DFT results

Calculations on the second transition state in the aqueous cleavage of the Ge-Cl bond of Ge(OH)3-Cl by acid hydrolysis with H3O⁺ (3 further explicit waters, etchant at 1 mol/L, associative path; at this point: 2 H transfers) with ωB97M-V/SMD//B3LYP-D4 yield a Ge-Cl Wiberg bond order (bond to the leaving group) of 0.55, an intrinsic atomic orbital charge on the central Ge of 1.64 e and an intrinsic atomic orbital charge on the leaving Cl of -0.55 e.